Simulation summary

- polar o-Hf0.5Zr0.5O2 with 3.12% of the cations replaced by Sr and 1.56% of the O sites left vacant as compensation, (001) film, -1% biaxial strain, Zr16Hf15SrO63 SQS cell, homogeneous polarization switching with polar and spacer layers interchanged: r²SCAN+rVV10 mean anion displacement relative to the cations 0.551 Å, average effective charge carried by an anion during switching -2.00 e
- polar orthorhombic (Pca21) ZrO2 with Zn on 3.12% of the cation sites and Mo on 3.12% of the cation sites, cell relaxed to zero stress, single Zr30ZnMoO64 SQS, all units switched together through Pbcm, oxygen penetrating the cation planes: r²SCAN+rVV10 mean anion displacement relative to the cations 0.713 Å, average effective charge carried by an anion during switching -2.02 e
- polar o-ZrO2 with 12.5% of the cations replaced by Sc and 3.12% of the O sites left vacant as compensation, (001) film, +2% biaxial strain, Zr28Sc4O62 SQS cell, homogeneous polarization switching with polar and spacer layers interchanged: r²SCAN+rVV10 (remark: the polar phase is strongly distorted) mean anion displacement relative to the cations 0.404 Å, average effective charge carried by an anion during switching -1.88 e
- Be/Si co-substituted wurtzite GaN with cation-site fractions of 25% Be and 25% Si, no applied stress, one quasirandom Ga24Be12Si12N48 supercell, single-domain homogeneous reversal by way of the h-BN-type structure: r²SCAN+rVV10 mean anion displacement relative to the cations 1.220 Å, average effective charge carried by an anion during switching -2.96 e
- ZrO2 (orthorhombic, Pca21, polar) with 1.56% of the anions replaced by N and 1.56% by H, no applied stress, Zr32O62NH supercell, polarization reversed uniformly by way of the tetragonal phase: r²SCAN+rVV10 mean anion displacement relative to the cations 0.566 Å, average effective charge carried by an anion during switching -1.95 e
- polar orthorhombic (Pca21) HfO2 with Y on 6.25% of the cation sites and Ta on 6.25% of the cation sites, (001) film with εxx = εyy = 0% in the film plane, one Hf28Y2Ta2O64 SQS supercell, all polar units switched together via the tetragonal phase: r²SCAN+rVV10 mean anion displacement relative to the cations 0.568 Å, average effective charge carried by an anion during switching -1.95 e
- Li/Nb co-substituted wurtzite GaN with cation-site fractions of 4.17% Li and 4.17% Nb, no applied stress, one quasirandom Ga44Li2Nb2N48 supercell, single-domain homogeneous reversal by way of the h-BN-type structure: r²SCAN+rVV10 mean anion displacement relative to the cations 1.264 Å, average effective charge carried by an anion during switching -2.98 e
- polar orthorhombic (Pca21) ZrO2 with Lu on 6.25% of the cation sites and compensating vacancies on 1.56% of the O sites, (111) film at 0% biaxial strain, one quasi-random Zr30Lu2O63 cell, uniform polarization reversal with oxygen crossing the cation planes, through Pbcm: r²SCAN+rVV10 mean anion displacement relative to the cations 0.715 Å, average effective charge carried by an anion during switching -2.01 e
- polar o-Hf0.5Zr0.5O2 with 6.25% of the cations replaced by Mg and 3.12% of the O sites left vacant as compensation, (111) film with εxx = εyy = -2% in the film plane, one Hf15Zr15Mg2O62 SQS supercell, all polar units switched together via the tetragonal phase: r²SCAN+rVV10 (remark: the tetragonal structure is distorted) mean anion displacement relative to the cations 0.474 Å, average effective charge carried by an anion during switching -1.97 e
- polar orthorhombic (Pca21) HfO2 with Mg on 3.12% of the cation sites, compensating vacancies on 1.56% of the O sites and uncompensated vacancies on 1.56% of the O sites, stress-free, one quasi-random Hf31MgO62 cell, uniform polarization reversal through the tetragonal structure: r²SCAN+rVV10 mean anion displacement relative to the cations 0.550 Å, average effective charge carried by an anion during switching -1.94 e
- wurtzite GaN with 4.17% Dy on the cation sublattice, no applied stress, one quasirandom Ga46Dy2N48 supercell, single-domain homogeneous reversal by way of the h-BN-type structure: r²SCAN+rVV10 mean anion displacement relative to the cations 1.274 Å, average effective charge carried by an anion during switching -2.97 e
- polar orthorhombic ZrO2 with Sn substituting for 6.25% of the cations, film orientation (111), biaxial strain 0%, one Zr30Sn2O64 SQS, switching path: uniform, via Pbcm, oxygen through the cation planes: r²SCAN+rVV10 mean anion displacement relative to the cations 0.713 Å, average effective charge carried by an anion during switching -2.03 e
- ferroelectric orthorhombic HfO2 (space group Pca21) with 6.25% of the anion sites occupied by S, Hf32O60S4 cell at zero stress, coherent polarization reversal along the Pbcm pathway, O ions moving across the cation planes: r²SCAN+rVV10 mean anion displacement relative to the cations 0.561 Å, average effective charge carried by an anion during switching -2.08 e
- wurtzite GaN with 33.3% Lu on the cation sublattice, (0001) film, -3% biaxial strain, Ga32Lu16N48 SQS cell, homogeneous polarization switching via the h-BN-like structure: r²SCAN+rVV10 mean anion displacement relative to the cations 1.361 Å, average effective charge carried by an anion during switching -2.89 e
- polar o-ZrO2 with 6.25% of the cations replaced by In and 1.56% of the O sites left vacant as compensation, film orientation (001), biaxial strain +2%, one Zr30In2O63 SQS, switching path: uniform, via Pbcm, oxygen through the cation planes: r²SCAN+rVV10 mean anion displacement relative to the cations 0.748 Å, average effective charge carried by an anion during switching -2.08 e
- HfO2 (orthorhombic, Pca21, polar) with 3.12% of the anions replaced by N and 3.12% by H, no applied stress, Hf32O60N2H2 supercell, polarization reversed uniformly by way of the tetragonal phase: r²SCAN+rVV10 mean anion displacement relative to the cations 0.558 Å, average effective charge carried by an anion during switching -1.88 e
- polar o-Hf0.5Zr0.5O2 with 3.12% of the cations replaced by Ba and 1.56% of the O sites left vacant as compensation, film orientation (111), biaxial strain -3%, one Zr16Hf15BaO63 SQS, switching path: uniform, via Pbcm, oxygen through the cation planes: r²SCAN+rVV10 mean anion displacement relative to the cations 0.613 Å, average effective charge carried by an anion during switching -2.04 e
- polar orthorhombic (Pca21) HfO2 with Y on 12.5% of the cation sites and compensating vacancies on 3.12% of the O sites, with the dopants filling adjacent cation planes in turn, normal to the polar phase's b axis, stress-free, Hf28Y4O62 cell, uniform polarization reversal with the polar and spacer layers swapping roles: r²SCAN+rVV10 mean anion displacement relative to the cations 0.479 Å, average effective charge carried by an anion during switching -1.95 e
- polar orthorhombic Hf0.5Zr0.5O2 with Sn substituting for 6.25% of the cations, film orientation (111), biaxial strain +2%, one Hf15Zr15Sn2O64 SQS, switching path: uniform, via Pbcm, oxygen through the cation planes: r²SCAN+rVV10 mean anion displacement relative to the cations 0.774 Å, average effective charge carried by an anion during switching -2.05 e
- polar o-Hf0.75Zr0.25O2 with 3.12% of the cations replaced by Mg and 1.56% of the O sites left vacant as compensation, unstressed, a single quasi-random Hf23Zr8MgO63 supercell, uniform P reversal in which polar and spacer layers trade places: r²SCAN+rVV10 mean anion displacement relative to the cations 0.548 Å, average effective charge carried by an anion during switching -1.95 e
- polar orthorhombic (Pca21) HfO2 with Si on 3.12% of the cation sites and Ce on 3.12% of the cation sites, stress-free, one quasi-random Hf30SiCeO64 cell, uniform polarization reversal with the polar and spacer layers swapping roles: r²SCAN+rVV10 mean anion displacement relative to the cations 0.515 Å, average effective charge carried by an anion during switching -1.93 e
- Li/Hf co-substituted wurtzite AlN with cation-site fractions of 8.33% Li and 16.7% Hf, no applied stress, one quasirandom Al36Hf8Li4N48 supercell, single-domain homogeneous reversal by way of the h-BN-type structure: r²SCAN+rVV10 mean anion displacement relative to the cations 1.103 Å, average effective charge carried by an anion during switching -3.01 e
- wurtzite ZnO with S on 2.08% of the anion sites, stress-free, Zn48O47S cell, uniform polarization reversal through the layered hexagonal structure: r²SCAN+rVV10 mean anion displacement relative to the cations 1.258 Å, average effective charge carried by an anion during switching -1.99 e